DFT results

formula  space group  system  functional  result
rhombohedral perovskite KNbO3  -  +2% biaxial strain parallel to (11-20), zero out-of-plane strain  PET-OMat-S (machine-learned potential)  ΔE vs. the undeformed cell 6.985 meV per atom; mean in-plane stress (negative in compression) 3.814 GPa
Ga4P3As  P3m1  biaxially strained by +0.5% in the (11-20) plane  PBEsol+D3(BJ)  ΔE vs. the undeformed cell 0.581 meV per atom; mean in-plane stress (negative in compression) 0.902 GPa
AlB2N3  P-4m2  biaxially strained by +1.5% in the (001) plane  r2SCAN+D3(BJ)  ΔE vs. the undeformed cell 6.104 meV per atom; mean in-plane stress (negative in compression) 9.356 GPa
ZrGeO4  I41/a  +1.5% biaxial strain in the (001) plane, other dimensions held  GGA-PBEsol  ΔE vs. the undeformed cell 8.191 meV per atom; mean in-plane stress (negative in compression) 8.142 GPa
beta-NiMn  -  +3% uniaxial strain parallel to [111]  MACE-MPA-0 (machine-learned potential)  ΔE vs. the undeformed cell 9.328 meV per atom; axial stress under uniaxial loading (tensile positive) 7.571 GPa
CsCaP  P4/nmm  biaxially strained by +1% in the (001) plane  GGA-PBEsol  ΔE vs. the undeformed cell 0.924 meV per atom; mean in-plane stress (negative in compression) 0.440 GPa
MnP-type NiSi  Pnma  +1% biaxial strain in the (100) plane  PET-OMAD-S (machine-learned potential)  ΔE vs. the undeformed cell 1.498 meV per atom; mean in-plane stress (negative in compression) 2.049 GPa
BaSrSn2N4  I-4  uniaxial ε_[110] = +1%, ε⊥ = 0  r2SCAN+rVV10  ΔE vs. the undeformed cell 0.833 meV per atom; axial stress under uniaxial loading (tensile positive) 1.517 GPa
Cd6Te5Se  Cm  biaxially strained by +2.25% in the (010) plane  bond-order (force field)  ΔE vs. the undeformed cell 6.744 meV per atom; mean in-plane stress (negative in compression) 1.449 GPa
BeCu2SiS4  I-42m  biaxially strained by +1% in the (100) plane  r²SCAN  ΔE vs. the undeformed cell 1.286 meV per atom; mean in-plane stress (negative in compression) 1.227 GPa
Sr3Ca3GeO8  C2/m  -1.5% biaxial strain in the (001) plane  GGA-PBEsol  ΔE vs. the undeformed cell 5.188 meV per atom; mean in-plane stress (negative in compression) -3.795 GPa
Rb2HfIBr5  I4mm  [110]–[001] shear strain: +1.5%  r²SCAN  ΔE vs. the undeformed cell 0.208 meV per atom; tangential stress 0.123 GPa